Relaxed structures from a DFT study of the aqueous equilibrium [Zn(C2H4NO2)2(H2O)2] + C2H4NO2⁻ ⇌ [Zn(C2H4NO2)3]⁻ + 2 H2O; ligand, in any protonation state: glycinate

They can include metastable forms and fragments. Learned potentials proposed many of the starting structures.

A dissolved species (6 C, 12 H, 3 N, 6 O and 1 Zn atoms, charge -1, singlet), relaxed in B3LYP-D4 in a continuum of water:
28
pbc="F F F"
Zn 0.06 0.073 -0.137
N 1.611 -1.063 0.866
C 1.354 -1.02 2.311
C 0.643 0.27 2.742
O 0.072 0.958 1.837
O 0.639 0.551 3.961
H 1.673 -2.028 0.538
H 2.509 -0.626 0.649
H 2.269 -1.14 2.912
H 0.68 -1.85 2.577
N -1.52 -1.339 0.272
C -2.773 -0.61 0.504
C -2.817 0.726 -0.251
O -1.716 1.193 -0.681
O -3.929 1.289 -0.37
H -1.601 -1.935 -0.555
H -1.313 -1.958 1.056
H -2.849 -0.365 1.575
H -3.665 -1.198 0.239
N 1.268 1.607 -1.036
C 1.205 1.48 -2.498
C 0.92 0.041 -2.952
O 0.444 -0.764 -2.09
O 1.14 -0.244 -4.15
H 2.227 1.484 -0.708
H 0.979 2.54 -0.741
H 2.121 1.834 -2.994
H 0.371 2.094 -2.874

A dissolved species (6 C, 14 H, 3 N, 7 O and 1 Zn atoms, charge -1, singlet), relaxed in B3LYP-D4 in a continuum of water:
31
pbc="F F F"
Zn -0.436 0.313 -0.026
N -1.183 -1.7 -0.031
C -0.195 -2.762 -0.28
C 0.734 -3.009 0.916
O 1.804 -3.629 0.677
O 0.351 -2.623 2.055
H -1.642 -1.88 0.866
H -1.919 -1.749 -0.738
H -0.689 -3.727 -0.494
H 0.408 -2.502 -1.16
N -0.839 0.679 -2.094
C -0.2 1.936 -2.505
C -0.079 2.934 -1.346
O 0.18 4.126 -1.63
O -0.216 2.48 -0.167
H -1.853 0.74 -2.208
H -0.529 -0.094 -2.685
H 0.826 1.721 -2.841
H -0.724 2.423 -3.342
N 0.34 0.332 1.951
C 1.783 0.593 1.898
C 2.415 0.126 0.58
O 1.635 -0.095 -0.4
O 3.661 0.023 0.535
H -0.123 0.978 2.591
H 0.176 -0.623 2.287
H 2.328 0.126 2.734
H 1.958 1.679 1.96
O -2.567 0.877 0.628
H -2.833 0.474 1.47
H -2.572 1.832 0.797

A dissolved species (6 C, 16 H, 3 N, 8 O and 1 Zn atoms, charge -1, singlet), relaxed in B3LYP-D4 in a continuum of water:
34
pbc="F F F"
Zn -0.188 0.003 -0.474
N -0.855 0.661 1.489
C -1.35 -0.295 2.49
C -2.719 -0.904 2.169
O -3.134 -1.779 2.969
O -3.362 -0.488 1.158
H -1.551 1.399 1.357
H -0.03 1.131 1.872
H -1.447 0.177 3.484
H -0.625 -1.114 2.6
N -0.288 -2.123 -0.21
C 0.894 -2.597 0.525
C 2.037 -1.574 0.562
O 3.142 -1.963 1.002
O 1.793 -0.388 0.173
H -0.308 -2.522 -1.15
H -1.146 -2.433 0.246
H 0.618 -2.791 1.573
H 1.286 -3.54 0.116
N 0.101 2.036 -1.077
C 1.394 2.665 -0.758
C 2.556 2.184 -1.633
O 2.3 1.489 -2.662
O 3.704 2.557 -1.286
H -0.642 2.57 -0.619
H -0.081 2.129 -2.079
H 1.642 2.471 0.294
H 1.345 3.761 -0.883
O 0.449 -0.413 -2.657
O -2.271 -0.021 -1.192
H 1.162 0.281 -2.733
H 0.901 -1.26 -2.787
H -2.75 -0.131 -0.319
H -2.576 0.822 -1.558

A dissolved species (6 C, 12 H, 3 N, 6 O and 1 Zn atoms, charge -1, singlet), relaxed in B3LYP-D4 in a continuum of water:
28
pbc="F F F"
Zn -0.257 0.061 -0.013
N 0.55 1.918 0.75
C 0.816 1.76 2.184
C -0.129 0.747 2.846
O -0.76 -0.053 2.086
O -0.194 0.745 4.096
H 1.389 2.231 0.259
H -0.16 2.637 0.594
H 1.836 1.366 2.316
H 0.761 2.711 2.737
N 1.564 -1.104 0.207
C 1.2 -2.476 0.58
C -0.188 -2.878 0.062
O -0.977 -1.947 -0.296
O -0.473 -4.097 0.053
H 2.049 -1.096 -0.693
H 2.212 -0.705 0.887
H 1.935 -3.22 0.237
H 1.153 -2.546 1.678
N -0.101 0.489 -2.131
C -1.451 0.517 -2.707
C -2.519 0.921 -1.681
O -2.212 0.841 -0.449
O -3.639 1.274 -2.115
H 0.488 -0.182 -2.626
H 0.349 1.4 -2.235
H -1.716 -0.497 -3.046
H -1.528 1.183 -3.58

A dissolved species with 12 outer waters (6 C, 36 H, 3 N, 18 O and 1 Zn atoms, charge -1, singlet), relaxed in B3LYP-D4 in a continuum of water:
64
pbc="F F F"
Zn -0.148 -0.174 0.188
N 1.052 -1.366 1.522
C 0.683 -1.118 2.918
C -0.07 0.201 3.107
O -0.561 0.759 2.081
O -0.191 0.644 4.278
H 0.984 -2.359 1.3
H 2.023 -1.087 1.337
H 1.552 -1.121 3.593
H 0.002 -1.909 3.269
N -1.86 -1.465 0.141
C -3.086 -0.663 0.152
C -2.893 0.689 -0.536
O -1.701 1.059 -0.771
O -3.921 1.359 -0.801
H -1.813 -2.02 -0.722
H -1.863 -2.13 0.916
H -3.37 -0.445 1.194
H -3.939 -1.177 -0.317
N 1.309 1.275 -0.427
C 1.54 1.156 -1.869
C 1.262 -0.256 -2.376
O 0.665 -1.052 -1.592
O 1.61 -0.555 -3.549
H 2.167 1.026 0.074
H 1.064 2.237 -0.175
H 2.564 1.435 -2.165
H 0.855 1.828 -2.409
O -1.004 3.196 4.852
H -0.705 2.272 4.65
H -0.206 3.657 5.151
O -1.217 3.441 -2.015
H -2.1 3.852 -1.894
H -1.356 2.544 -1.622
O -1.929 -3.078 -2.521
H -2.716 -3.523 -2.868
H -1.491 -2.666 -3.307
O 2.632 -3.168 -3.321
H 2.265 -2.28 -3.529
H 1.927 -3.577 -2.772
O 0.893 -0.58 6.472
H 0.519 -0.177 5.65
H 1.339 -1.384 6.166
O -3.898 4.007 -1.396
H -3.973 4.476 -0.552
H -3.905 3.043 -1.156
O 0.592 -3.766 -1.453
H 0.678 -2.783 -1.434
H -0.312 -3.87 -1.812
O -0.568 -1.931 -4.637
H 0.239 -1.49 -4.282
H -0.233 -2.624 -5.225
O -1.547 3.293 2.086
H -1.408 3.511 3.032
H -1.252 2.351 2.05
O 4.397 -2.3 -1.386
H 4.742 -3.092 -0.947
H 3.768 -2.641 -2.071
O 0.294 4.217 0.197
H -0.325 3.954 0.917
H -0.215 4.028 -0.625
O 3.702 -0.384 0.476
H 4.521 -0.233 0.969
H 3.934 -1.067 -0.2
